Computed values

a single Al adatom on bare rutile TiO2(110) was studied in r²SCAN+rVV10 (remark: this method missed its lab check on metal adatoms; the adatom is metastable, as it's lower once it enters or rearranges the surface; may depend on the cell and k-mesh; depends on the slab's thickness), where its energy of adsorption from the free atom (negative for stable adsorption) equals -4.056 eV. Within LC-ωPBE-D3(BJ)/SMD//B3LYP-D4 with no outer waters, the aqueous conversion of [Hf(C7H4O3)(H2O)6]²⁺ (square antiprismatic, singlet, ligand bound by 1 carboxyl O and 1 phenolic O) to [Hf(C7H5O3)(OH)(H2O)5]²⁺ (dodecahedral, singlet, ligand bound by 2 carboxyl O, protonated at phenolic O) (balanced by liquid water; ligand, in any protonation state: salicylate) (remark: not checked against measurements) is found to have a standard free energy change ΔG° at 25 °C of 1.2 kJ mol⁻¹. Within r²SCAN on HSE06 geometries, the Li–Mg complex (LiZn–MgZn) in InGaZnO4 [#10] (Ga and Zn ordered in rows, charge +1, spin 1, about Cs symmetry, nucleus: Li with 4 O at 1.92 to 1.99 Å, part of the defect, 1.99 Å from the atom with the most spin) is found to have an a_iso(⁷Li) of -2.90 MHz, an anisotropic ⁷Li hyperfine constant b (A∥ = a + 2b) of 1.04 MHz, a ⁷Li quadrupole coupling constant (QCC) of -0.14 MHz and a spin density integrated over the atom's Voronoi cell of -0.010 electrons. the splitting of surface-bound CH3CH2OH into surface-bound CH2CH2OH and one hydrogen adatom on ruthenium (0001) precovered with methylcyclopentadienyl at an areal density of 1.9 nm⁻² (1.59 nm² of surface per periodic cell) was studied in rev-vdW-DF2 (remark: this method missed its lab check on clean surfaces' barriers), where its activation energy from the adsorbed reactant equals 0.92 eV and its reverse activation barrier from the separately adsorbed products equals 1.05 eV.